Computed values

At the ωB97M-V/SMD//B3LYP-D4 level, the conversion of HF and Si(OH)3(NHSiH3) to SiH3(NH2) and SiF(OH)3 in an aqueous medium (in pure water, 1 M undissociated molecules, continuum solvation only) (remark: checked against only a few measurements; the continuum hydrates HF too weakly) shows a Δ_rG(25 °C) of -71.6 kJ/mol and a ΔE_rxn (electronic) of -62.4 kJ/mol.
According to r2SCAN-D4/SMD//B3LYP-D4, the aqueous reaction H2O2 + H16OSi10 (SMILES O[SiH]1[SiH]2[SiH2][SiH]3[SiH2][SiH]([SiH2]2)[SiH2][SiH]1[SiH2]3) → H2O + H16O2Si10 (SMILES O[SiH]1O[SiH]2[SiH2][SiH]3[SiH2][SiH]([SiH2]2)[SiH2][SiH]1[SiH2]3) (undissociated molecules at 1 mol/L in pure water, no explicit solvent) (remark: checked against only a few measurements) has a Δ_rG(25 °C) of -487.7 kJ/mol.